Simulation summary

We ran r2SCAN+rVV10 on the ligand transfer F* + AlCl(CH3)2 → Cl* + AlF(CH3)2, which hands Cl to a top In atom (originally bonded to 6 F) on InF3(01-12) (1.17 nm² cell) (remark: the saddle may be that of another motion) and found that its Cl-In distance at the transition state (a bond that the reaction forms) is 2.49 Å, its Al-F distance at the transition state (a bond that the reaction forms) is 1.91 Å, its Al-Cl distance at the transition state (a bond that the reaction breaks) is 2.46 Å, its F-In distance at the transition state (a bond that the reaction breaks) is 2.36 Å and its lower bound on the transition state's imaginary frequency is 44 cm-1.